Calculated properties

Q: What does r2SCAN meta-GGA give for Mg6PtRh2 in P42/mnm?
A: The mean net atomic charge of Mg from Bader analysis is 1.48 e, the mean net atomic charge of Rh from Bader analysis is -3.21 e and the mean net atomic charge of Pt from Bader analysis is -2.48 e.

Q: What does r2SCAN meta-GGA give for Ga5In5Sn in P-6m2?
A: The mean net atomic charge of In from Bader analysis is 0.19 e, the mean net atomic charge of Ga from Bader analysis is -0.14 e and the mean net atomic charge of Sn from Bader analysis is -0.23 e.